At the vdW-DF2 level, ZrSn₂TeSSe₄ [Cm] (remark: doubtful: it includes the strain energy of another functional's geometry) shows an energy of formation of -0.48 eV/atom.

At the BEEF-vdW level, Ba₅AgZn₄ [P4/mmm] (remark: doubtful: it includes the strain energy of another functional's geometry) shows an energy of formation of -0.26 eV/atom.